We ran PBEsol on Fe7Pt (Cmmm, #65) (+2% equibiaxial strain in (010), other strain components zero) (remark: doubtful) and found that its E_strain is 13.08 meV atom⁻¹. When Ge2TaVZr2 (Immm, #71) is calculated with HSE06, the calculated E_gap is 0.00 eV. When a sheet of In3Ga3Se4Te2 is calculated with r2SCAN (remark: doubtful), the ionization energy is 5.72 eV. When C7H8N4S (P21) (at 1 GPa) is calculated with r²SCAN+D3(BJ) (remark: doubtful), the conduction-band effective mass is 6.04 m0. When AlInS3 (R3m, #160) is calculated with HSE06+D3, the cell volume per atom is 21.6 Å³/atom. We ran PET-OMat-S (machine-learned potential) on AgAu5P (P4/mmm, #123) (remark: without LO-TO splitting) and found that its top zone-centre optical mode is 177 cm⁻¹. We ran HSE06 on Hg4Mg3Se2Te5 (R3m, #160) (-1.6% axial strain in the [0001] direction) and found that its cell volume per atom is 32.3 Å³/atom. When CH4N2S (thiourea) (P-421m, #113) is calculated with LDA, the m_h* (harmonic average over directions) is 1.938 m0. When Cd5SSeTe3 (R3m, #160) (R3m atomic arrangement with 29% mixed pairs) is calculated with r2SCAN, the lattice constant a is 4.486 Å, the c is 54.92 Å, the D_calc is 5.496 g cm⁻³ and the average distance from each atom to its closest neighbor is 2.697 Å. We ran PBEsol on η-AuSn4 (Ccce, #68) (+2% axial strain in the [010] direction) (remark: doubtful) and found that its E_strain is 1.126 meV atom⁻¹. When CoMo4Nb (F-43m, #216) (in the NbFe4Co lattice) is calculated with PBEsol, the ν_VRH is 0.402, the polycrystalline longitudinal elastic wave velocity v_l is 8.038 km s⁻¹, the shear sound speed (polycrystalline) is 3.254 km s⁻¹ and the Debye temperature from elastic constants is 482.5 K. We ran WC on MnF3 (manganese(III) fluoride) (Pm-3m, #221) (spin-paired calculation) and found that its near-Fermi-level density of states (DOS, window half-width ≈ 0.4 eV) is 1.368 states/eV per atom.